First-principles data

r²SCAN predicts that monoclinic TaAsO4 (space group Cc) has a ρ of 6.62 g/cm³, a formation energy with respect to competing phases of 35 meV atom⁻¹ and an E_coh per atom of 5.99 eV atom⁻¹.